Calculations on O-deficient, Sc-doped monoclinic HfO2 (P21/c), 6.25% of cation sites holding Sc and 1.56% of O sites empty for charge neutrality (epitaxially strained to the (111) plane of the polar phase at -3% biaxial strain, in its own lowest-energy orientation, single Hf30Sc2O63 SQS) with r2SCAN+rVV10 (remark: the monoclinic phase is strongly distorted) yield an effective coordination number of Sc of 5.7, a mean Sc bond length of 2.094 Å, an effective coordination number of Hf of 6.4, a mean Hf bond length of 2.106 Å, an effective coordination number of O of 3.3 and a mean O bond length of 2.109 Å.

With r2SCAN+rVV10, we obtain for polar orthorhombic (Pca21) HfO2 with Sc on 6.25% of the cation sites, compensating vacancies on 1.56% of the O sites and uncompensated vacancies on 1.56% of the O sites (stress-free, one quasi-random Hf30Sc2O62 cell) an effective coordination number of Sc of 6.2, a mean Sc bond length of 2.134 Å, an effective coordination number of Hf of 6.6, a mean Hf bond length of 2.127 Å, an effective coordination number of O of 3.4 and a mean O bond length of 2.126 Å.